SrAg2SnSi (I4mm), on the lattice of SrMg2SnSi by HSE → theoretical Eg 0.00 eV
Si (No. 12) by vdW-DF2 → theoretical Eg 0.46 eV; vs lab value: Si (adamantine, Fd-3m): band gap 1.12 eV (300 K)
Pb5SSe2Te2 (R3m) by HISS → theoretical Eg 1.01 eV
Cs4SiGeS6 (No. 8), at 2 GPa by AM05 → theoretical Eg 2.61 eV
Ag2InBO4 (No. 82) by HSE → theoretical Eg 1.42 eV
Ba3SrNb2O9 (No. 164) by DD-RSH-CAM → theoretical Eg 5.73 eV
ZrVSe3Te (No. 156) by rVV10 → theoretical Eg 0.00 eV
LiYPtSn (F-43m) by GGA-PBEsol → theoretical Eg 0.78 eV
KNaMg2P2 (No. 99) by GGA-PBEsol → theoretical Eg 1.47 eV
WNb2AlC2 (No. 156) by TM → theoretical Eg 0.00 eV
CaLiSn (I4/mmm), on the lattice of CaLiBi by LDA → theoretical Eg 0.00 eV
TiTa (No. 74) by HSE → theoretical Eg 0.00 eV
Ba4Nb2O9 (No. 176) by HSE → theoretical Eg 5.17 eV
ThNBr (No. 129), -0.5% biaxial strain in the (001) plane by HSE (remark: doubtful: it relaxed to a cell whose proportions differ from the given one's by over 8%) → theoretical Eg 3.85 eV
Cu2SiS2Te (No. 44), at 16 GPa by HSE → theoretical Eg 1.55 eV
CuRh3 (No. 123), on the lattice of IrRh3 by HSE → theoretical Eg 0.00 eV